r2SCAN meta-GGA run on (102)-oriented ordered CaHg₀.₅Zn₀.₅S₂ surface in I4̄2m finished: surface energy = 0.4 J/m²
r2SCAN+rVV10 run on Bi2ScS4Br in P21/m finished: density = 5.34 g/cm³, energy above competing phases = 40 meV/atom, cohesive energy = 3.93 eV/atom
r2SCAN+rVV10 run on Er2NiIn2Sn4 in Cmmm finished: density = 8.72 g/cm³, energy above competing phases = 19 meV/atom, states at Fermi level = 0.40 per eV per atom
r2SCAN meta-GGA run on LaSe2 in P21/c finished: net moment = 0.0 μB per atom
r2SCAN meta-GGA run on ZnGa₃ON₃ in P1 finished: volume = 12 Å³ per atom
r2SCAN meta-GGA run on Li₂BaGeSe₄ in I4̄2m finished: bulk modulus = 36 GPa
r2SCAN meta-GGA run on Ca4Os6O19 in I23 finished: bulk modulus = 136 GPa
r2SCAN meta-GGA run on Sc2CoZn in Fm-3m finished: bulk modulus = 88 GPa
r2SCAN meta-GGA run on ordered Mg₀.₂₅Zn₀.₇₅O in Cm finished: electronic permittivity = 3.81, lowest optical vibration at Γ = 102 cm⁻¹, highest vibration at Γ, with the longitudinal shift = 632 cm⁻¹
Meep, on r2SCAN+rVV10 run on ZrSiTe (zirconium silicon telluride) in P4/nmm finished: wire grid's extinction ratio at 365 nm = 32.5 dB, wire grid's transmittance at 365 nm = 64 %
Boltzmann equation in PET-MAD, on a structure that the potential relaxed and DFT didn't run on SrLaAl3O7 in P21, temperature: 300 finished: share of the lattice thermal conductivity that is tunnelling between modes at 300 K by the Boltzmann equation in a learned potential = 18.43 %, share of the heat-carrying phonons' scattering that is by four-phonon collisions at 300 K by the Boltzmann equation in a learned potential = 4.7 %, free path beyond which half of the heat is carried at 300 K by the Boltzmann equation in a learned potential = 43.5 nm, lattice thermal conductivity along a at 300 K by the Boltzmann equation in a learned potential = 2.78 W/(m K), lattice thermal conductivity along b at 300 K by the Boltzmann equation in a learned potential = 3.24 W/(m K), lattice thermal conductivity along c at 300 K by the Boltzmann equation in a learned potential = 2.70 W/(m K)
r2SCAN meta-GGA run on (101̄0)-oriented Sc₆RhTe₂ surface in P6̄2m finished: work function = 3.2 eV
HSE06 hybrid DFT run on Y3VO6 in R-3 finished: calculated least direct gap = 3.11 eV
r2SCAN meta-GGA run on Sc5Zr5Ga6 in Amm2 finished: volume = 20 Å³ per atom
time-dependent LDA run on zincblende boron monophosphide in F4̄3m finished: main peak of electron energy loss by TDDFT = 23.1 eV
r2SCAN meta-GGA run on Ca₄ZnO₅ in C2/m finished: bulk modulus = 124 GPa